| compound | case | theory | remark | (+3/+2) charge transition level above the VBM of amorphous InGaZnO4 [eV] |
|---|---|---|---|---|
| N on O's site near the interface of amorphous SiO2 on amorphous InGaZnO4 | 6.3 Å into the amorphous InGaZnO4 from interface 2 | HSE06 | one site in one model; the glass itself may hold the carrier; includes a wider rearrangement of the stack; an unsure charge correction; this method missed its lab check | 2.28 |